{"formula": "decomposition of surface-bound CHNH2 to surface-bound CHNH and hydrogen adatom on Ru(10-15)", "xc": "harmonic transition-state theory on r²SCAN+rVV10//rev-vdW-DF2", "remark": "the same calculation in rev-vdW-DF2 missed its lab check on barriers", "base-10 logarithm of the forward reaction rate constant in s⁻¹ at 200 °C": 7.1, "base-10 logarithm of the forward reaction rate constant in s⁻¹ at 300 °C": 8.1, "base-10 logarithm of the forward reaction rate constant in s⁻¹ at 400 °C": 8.8, "log10 of the reverse rate coefficient in s⁻¹ per surface site at 300 °C, for unit coverages of the reacting species": -0.4}